Calculated properties

crystal; space group; system; theory; remark; volume [A^3/atom]
TaNb4N5; P-6m2; +1.5% biaxial strain in the (0001) plane; DFT-PBEsol; -; 10.9
NiPdSi2; P21; at 12 GPa; CHGNet 0.3.0 (machine-learned potential); -; 12.3
orthorhombic TiZrSr2O6; Amm2; -; rigid-ion Morse (force field); doubtful; 13.3
rhombohedral AlBiO3; R3m; (0001) plane strained biaxially by -3%; PET-MAD-S 1.6 (machine-learned potential); -; 10.6